Calculations on an O atom (bonded to 2 In, 1 Ga and 1 Zn; 3.41 Å from the defect) at interstitial H (charge +1; as a hydroxyl; nearest metals In at 2.5 Å, In at 2.6 Å, In at 2.7 Å, In at 2.7 Å and In at 3.0 Å) in amorphous 5:1:3 indium-gallium-zinc oxide with HSE06 on r2SCAN geometries (remark: such values missed their lab check; a learned potential made the glass) yield an electric quadrupole coupling constant C_Q of the O-17 nucleus of -3.83 MHz.